Computed values

According to r2SCAN, In segregant at the Ti-terminated Ru(0001)/TiN(111) coincidence interface (most energetically favourable site, 1 impurity atom per 1.01 nm², cell matching 16:13, misorientation 13.9°, strain on TiN 0.3%/0.3%) (remark: an idealized interface, with no sites tried inside the TiN) has a shortest In–Ru interatomic distance involving the solute of 2.72 Å, a shortest In–Ti interatomic distance involving the solute of 2.78 Å, a shortest In–N interatomic distance involving the solute of 3.65 Å, an In solute charge from Bader analysis of 0.09 e, a Hirshfeld magnetic moment of the indium solute of 0.00 Bohr magnetons and a Voronoi volume VV of solute In of 15.5 Å3.